DFT results

formula; case; theory; remark; free-surface segregation energy, ΔE_seg^FS, relative to interstitial solute in bulk W, for the lowest-energy site on either fracture surface (negative = segregation favored) [eV]
C segregated at the Σ5 (310)[001] symmetric tilt grain boundary in bcc W; solute concentration at the boundary of 1 atom/0.79 nm²; r²SCAN; not checked against measurements; -3.41